Computed values

Within r2SCAN, LaAuAl4 (space group Cmcm) is found to have a reflectance (450 nm) of 61 %, a reflectance (550 nm) of 60 %, a reflectance (633 nm) of 62 % and a reflectance (650 nm) of 62 %.
Zr3AuC (space group Cmcm) was studied in r2SCAN, where its reflectance (450 nm) equals 37 %, its reflectance (550 nm) equals 51 %, its reflectance (633 nm) equals 55 % and its reflectance (650 nm) equals 55 %.
Within r2SCAN, AgNi2S4 (space group Fd-3m) is found to have a reflectance (450 nm) of 41 %, a reflectance (550 nm) of 43 %, a reflectance (633 nm) of 47 % and a reflectance (650 nm) of 48 %.
Pt2MnIn (space group I4/mmm) was studied in r2SCAN, where its reflectance (450 nm) equals 48 %, its reflectance (550 nm) equals 51 %, its reflectance (633 nm) equals 54 % and its reflectance (650 nm) equals 55 %.
K2PaTe3O12 (space group R-3m) was studied in r2SCAN, where its reflectance (450 nm) equals 12 %, its reflectance (550 nm) equals 9 %, its reflectance (633 nm) equals 8 % and its reflectance (650 nm) equals 7 %.
Within r2SCAN, SrPd4GaSn2 (space group R-3m) is found to have a reflectance (450 nm) of 42 %, a reflectance (550 nm) of 57 %, a reflectance (633 nm) of 65 % and a reflectance (650 nm) of 67 %.
Within r2SCAN, Cu5Au6Zn (space group P2/m) is found to have a reflectance (450 nm) of 49 %, a reflectance (550 nm) of 65 %, a reflectance (633 nm) of 79 % and a reflectance (650 nm) of 82 %.
Within r2SCAN, CaPtZnGe2 (space group I-4m2) is found to have a reflectance (450 nm) of 49 %, a reflectance (550 nm) of 41 %, a reflectance (633 nm) of 42 % and a reflectance (650 nm) of 41 %.
MgPt5Sb (space group P4/mmm) was studied in r2SCAN, where its reflectance (450 nm) equals 67 %, its reflectance (550 nm) equals 67 %, its reflectance (633 nm) equals 66 % and its reflectance (650 nm) equals 66 %.
Within r2SCAN, Ni5SiP (space group P4/mmm) is found to have a reflectance (450 nm) of 53 %, a reflectance (550 nm) of 59 %, a reflectance (633 nm) of 61 % and a reflectance (650 nm) of 62 %.
Within r2SCAN, Ag5Au4Zn2 (space group P2/m) is found to have a reflectance (450 nm) of 65 %, a reflectance (550 nm) of 74 %, a reflectance (633 nm) of 81 % and a reflectance (650 nm) of 82 %.
Within r2SCAN, BaLa2Ru (space group R3m) is found to have a reflectance (450 nm) of 51 %, a reflectance (550 nm) of 52 %, a reflectance (633 nm) of 50 % and a reflectance (650 nm) of 50 %.
Within r2SCAN, MgRuCuGa (space group Pmmm) is found to have a reflectance (450 nm) of 40 %, a reflectance (550 nm) of 39 %, a reflectance (633 nm) of 48 % and a reflectance (650 nm) of 50 %.
Within r2SCAN, ordered Cu4Te0.5S2.5 (space group F-43m) is found to have a reflectance (450 nm) of 23 %, a reflectance (550 nm) of 15 %, a reflectance (633 nm) of 7 % and a reflectance (650 nm) of 7 %.
Zr4WZn3 (space group P4/mmm) was studied in r2SCAN, where its reflectance (450 nm) equals 51 %, its reflectance (550 nm) equals 50 %, its reflectance (633 nm) equals 51 % and its reflectance (650 nm) equals 50 %.
Within r2SCAN, RhAsO4 (space group Cmmm) is found to have a reflectance (450 nm) of 24 %, a reflectance (550 nm) of 26 %, a reflectance (633 nm) of 23 % and a reflectance (650 nm) of 23 %.